Formula	Case	Functional	Remark	Result
Si(100)-(2×1), with one NH2 and one H on each dimer, and every NH2 on the same side of the row	etch step (*Si)2(*SiH)Si(NH2) + HCl(g) → (*Si)2(*SiH)SiCl + NH3(g) (HCl replacing NH2), 1.18 nm² cell	HSE06-D3(BJ)//r2SCAN+rVV10	not checked against measurements	energy of the separated products relative to the separated reactants -0.74 eV; energy change on forming the adsorbed products from the separated reactants -1.00 eV; desorption energy of the gas-phase product 0.27 eV
N2H4* + Br* → NH2NH* + HBr* on the Mo/N-terminated β-Mo2N(001) surface	-	rev-vdW-DF2	not checked against measurements	reaction energy with each species adsorbed separately 1.56 eV
the reaction CHCCHC* → CCHCC* + H* on Al/Ru-terminated RuAl(110)	-	rev-vdW-DF2	not checked against measurements	reaction energy with each species adsorbed separately 0.03 eV
surface reaction Al(Me-amd)I2* ⟶ AlI2* + Me-amd* on an Al-terminated NiAl(100) slab	Me-amd: N,N'-dimethylacetamidinate	rev-vdW-DF2	this method puts whole depositions too far uphill; a bond is so stretched that an adsorbate may be little more than its pieces; an adsorbate has partly split	reaction energy with each species adsorbed separately 0.14 eV